Computed values

ScInTeO₆ [P-31c, No. 163] / r2SCAN / band center of the strongest IR absorption: 445 1/cm / absolute infrared intensity of the most intense band: 1966 km/mol / infrared intensity sum: 7343 km/mol / maximum polar-mode LO frequency ωLO: 742 1/cm
CsK₂AuO₂ [Pnma, No. 62] / r2SCAN / band center of the strongest IR absorption: 549 1/cm / absolute infrared intensity of the most intense band: 659 km/mol / infrared intensity sum: 1975 km/mol / maximum polar-mode LO frequency ωLO: 612 1/cm
CaNb₂O₃(PO₄)₂ [C2/c, No. 15] / r2SCAN / band center of the strongest IR absorption: 783 1/cm / absolute infrared intensity of the most intense band: 3940 km/mol / infrared intensity sum: 27477 km/mol / maximum polar-mode LO frequency ωLO: 1196 1/cm
Ba₂CuF₆ [Cmce, No. 64] / r2SCAN and HSE06 / band center of the strongest IR absorption: 212 1/cm / absolute infrared intensity of the most intense band: 323 km/mol / infrared intensity sum: 1918 km/mol / maximum polar-mode LO frequency ωLO: 555 1/cm